Computed values

With PBEsol, we obtain for V3Cr in Fm-3m (on the lattice of V3Mo) (remark: doubtful) a mean density of states in a window of roughly ±0.2 eV centred on EF of 1.568 states/eV per atom, an avg. Fermi velocity vF of 3.647 10⁵ m/s and a maximum local spin moment of 0.000 Bohr magnetons.
Calculations on Y2Ir3Ga in R-3m with SCAN+rVV10 yield a mean density of states in a window of roughly ±0.2 eV centred on EF of 0.564 states/eV per atom.
Calculations on B1 zinc telluride with SOGGA yield a mean density of states in a window of roughly ±0.2 eV centred on EF of 0.490 states/eV per atom, an avg. Fermi velocity vF of 7.003 10⁵ m/s and a total energy per atom referenced to the zinc-blende (B3) structure of 200.3 meV/atom.
With r²SCAN-L, we obtain for YGe3 in Cmcm (+2.4% biaxial strain in the (010) plane) a mean density of states in a window of roughly ±0.2 eV centred on EF of 0.343 states/eV per atom.
Calculations on Sn5GeSi3C in Cm with HSE12 yield a mean density of states in a window of roughly ±0.2 eV centred on EF of 0.012 states/eV per atom.
With HSE06, we obtain for CdAgPt2In2 in P-4m2 a mean density of states in a window of roughly ±0.2 eV centred on EF of 0.335 states/eV per atom, a GH of 7.19 GPa, a VRH Young's modulus of 21.05 GPa, an elastic modulus C11 of 110.0 GPa, an elastic modulus C12 of 90.92 GPa and an elastic modulus C13 of 86.87 GPa.
Calculations on ZnSnAs2 (zinc tin arsenide) in R3m with vdW-DF-C09 yield a mean density of states in a window of roughly ±0.2 eV centred on EF of 0.061 states/eV per atom and an energy relative to the I-42d phase of 31.26 meV/atom.
With WC, we obtain for CaAuCu4 in F-43m a mean density of states in a window of roughly ±0.2 eV centred on EF of 0.482 states/eV per atom.